## Cl at the Σ3 (112)[11̄0] symmetric tilt grain boundary of bcc Mo, most stable site, solute coverage of 1 atom per 0.73 nm²
r²SCAN results
shortest Cl–Mo interatomic distance involving the solute: 2.42 Å
Bader charge of the Cl solute: -0.80 e
Voronoi volume of the Cl solute: 16.1 Å^3